Calculated properties

crystal	space group	system	functional	remark	result	expt.
vysotskite (PdS)	P42/m	Al on Pd's site	a hydrogen-like model (on r2SCAN's band mass)	a hydrogen-like estimate	donor ionisation energy (E_C − E_D) 0.02 eV; deepest defect energy level (above the VBM or below the CBM, whichever is closer) 0.02 eV	-
ZrSn2	Fddd	(131) surface plane	r2SCAN meta-GGA	-	E_ad of O using r²SCAN -1.533 eV	-
Sc2CuSb4	P-4m2	-	r2SCAN+rVV10	-	E_form -0.6 eV per atom	-
Ni4FeS4	P4mm	-	r2SCAN meta-GGA	-	bulk elastic modulus 70 GPa	-
TmNiSi2	Cmcm	(131) surface plane, nonmagnetic calculation	r2SCAN meta-GGA	-	work function Φ 4.2 eV	-
distorted infinite-layer CaFeO2	-	-	r2SCAN+U+rVV10	-	theoretical bandgap 2.2 eV	-
InCrO3	R3c	(11-20) surface plane	HSE06, as a correction to r2SCAN+rVV10	-	ionization potential from the HSE06 hybrid functional 6.73 eV; electron affinity χ of the lowest-energy surface calculated with HSE06 3.31 eV	-
AlF3	Cmcm	-	HSE06 hybrid DFT	-	theoretical direct band gap 10.26 eV	AlF3 (R-3c): band gap = 11.0 eV (approximate value)
Mg2SnGeN4	Pmn2_1	-	r2SCAN meta-GGA	-	bulk elastic modulus 148 GPa	-
Ca2NiWO6	P2_1/c	-	a search for hops corrected in HSE06 (with a learned potential, which alone relaxed some or all structures)	-	HSE06-calculated migration energy E_m of Cu_i along the easiest route 0.369 eV	-
Ga2SbAs	I-42d	(102) surface plane	the study of adsorption in HSE06 (starting from r2SCAN's structures)	-	E_ad of O using HSE06 0.93 eV; E_ad of S using HSE06 -0.06 eV; E_ads(O) − E_ads(S) (HSE06) 0.99 eV	-
Mg4ZnSe5	R3m	tin replacing selenium	r2SCAN+rVV10, against HSE06's band edges	-	donor ionisation energy (E_C − E_D) 1.19 eV; acceptor transition level relative to the valence band maximum 2.15 eV; deepest defect energy level (above the VBM or below the CBM, whichever is closer) 1.45 eV	-
Co3Ni2	R-3m	interstitial boron atom	r2SCAN meta-GGA	-	binding energy of a single interstitial B atom -0.40 eV; volume occupied by a single inserted B atom 8.4 Å3; change in the cell's net magnetic moment due to a single boron interstitial -1.49 μB	-
AgSi29N40	P1	(100) surface plane	r2SCAN meta-GGA	-	surface energy σ 2.2 J/m2	-
AgCuSe2	P21/c	-	r2SCANh	-	theoretical direct band gap 1.22 eV; theoretical fundamental gap including spin–orbit effects 0.91 eV; crystallographic density D_x 6.70 g/cc; formation energy with respect to competing phases 47 meV atom⁻¹	-
AcMg2Si2	P4/mmm	-	r2SCAN meta-GGA	-	bulk elastic modulus 66 GPa	-
La2AlN3	C2/c	-	r2SCAN meta-GGA	-	bulk elastic modulus 134 GPa	-
Pt4Cu3Al	I4/mmm	(112) surface	r2SCAN meta-GGA	-	surface energy σ 1.9 J/m2	-
Ag8Se	I4/mmm	(301) surface plane	r2SCAN+rVV10	-	surface energy σ 1.0 J/m2	-
Cu6ScO8	Fm-3m	-	r2SCAN meta-GGA	-	modulus of elasticity in shear 43 GPa; E 118 GPa	-
LiFeTiO4	Imma	-	r2SCANh	-	theoretical direct band gap 2.62 eV; crystallographic density D_x 3.97 g/cc; formation energy with respect to competing phases 47 meV atom⁻¹	-
Ge2Te3	R-3m	(11-26) surface plane	r2SCAN+rVV10	-	surface energy σ 0.4 J/m2	-
Ca2Sn	Pnma	-	r2SCAN meta-GGA	-	atomic volume 32 A^3/atom	-
C14 Ti2Ni3Si	-	(21-30) surface plane, nonmagnetic calculation	DFT (PBEsol)	-	surface energy σ 2.6 J/m2	-